{"compound": "Al(C2H5) on the θ-CuAl2(101) surface terminated by Al and Cu", "method": "rev-vdW-DF2", "shortest bond from adsorbate Al to surface Cu [Å]": 2.52, "shortest bond from adsorbate Al to surface Al [Å]": 2.77, "Al-C bond length within the adsorbate [Å]": 1.99, "C-H bond length within the adsorbate [Å]": 1.10, "C-C bond length within the adsorbate [Å]": 1.53}